C11H7Cl2NS [P21] | r²SCAN | band gap Eg neglecting spin-orbit coupling (r2SCAN) 3.53 eV
ZnCdRb2P2 [P-6m2] | r²SCAN | band gap Eg neglecting spin-orbit coupling (r2SCAN) 0.53 eV
C10H22O4 [P21/c] | r²SCAN | band gap Eg neglecting spin-orbit coupling (r2SCAN) 6.30 eV
Ca2MgN2 [P21/c] | r²SCAN | band gap Eg neglecting spin-orbit coupling (r2SCAN) 1.93 eV
La3ONTe2 [Pnma] | r²SCAN | band gap Eg neglecting spin-orbit coupling (r2SCAN) 1.71 eV
potassium nitrite (KNO2) [P21/c] | r²SCAN | band gap Eg neglecting spin-orbit coupling (r2SCAN) 2.95 eV
Bi2S6O21 [P-1] | r²SCAN | band gap Eg neglecting spin-orbit coupling (r2SCAN) 4.92 eV
(S8)3(AsI3) [R3m] | r²SCAN | band gap Eg neglecting spin-orbit coupling (r2SCAN) 2.20 eV; vs expt.: band gap 2.31 eV
AcH2I [P-3m1] | r²SCAN | band gap Eg neglecting spin-orbit coupling (r2SCAN) 3.10 eV
CuZn2GaTe4 [I-42m] | r²SCAN | band gap Eg neglecting spin-orbit coupling (r2SCAN) 1.20 eV
TlLuC2O6 [C2/c] | r²SCAN | band gap Eg neglecting spin-orbit coupling (r2SCAN) 4.76 eV
K2B2Se7 [C2/c] | r²SCAN | band gap Eg neglecting spin-orbit coupling (r2SCAN) 2.02 eV
YLaLi2Se4 [P2/m] | r²SCAN | band gap Eg neglecting spin-orbit coupling (r2SCAN) 2.04 eV
gallium(I) chloride (GaCl) [C2/m] | r²SCAN | band gap Eg neglecting spin-orbit coupling (r2SCAN) 0.79 eV
SnScAuSeS2 [Cmcm] | r²SCAN | band gap Eg neglecting spin-orbit coupling (r2SCAN) 0.44 eV
YCaLiBr6 [P-31c] | r²SCAN | band gap Eg neglecting spin-orbit coupling (r2SCAN) 4.46 eV